Calculated properties

At the r2SCAN ΔSCF level, an O atom (neighbours Zn at 1.90 Å (which has 4 O), Zn at 2.00 Å (4 O), Zn at 2.02 Å (5 O), Zn at 2.10 Å (4 O); 2.6 Å from the defect) at interstitial H (charge -1; as H on metal; nearest metals Zn at 1.7 Å, Zn at 1.7 Å, Zn at 2.4 Å, Zn at 2.5 Å and Zn at 3.0 Å) in melt-quenched amorphous InGaZnO4 (quench rate 270 K/ps) (remark: not checked against measurements; a learned potential made the glass; usually not the lowest form at this charge; without the cell's charged background, about 0.2 eV higher per unit of positive charge) shows a ΔBE(O 1s) relative to the O mean in the defect-free film of -0.98 eV.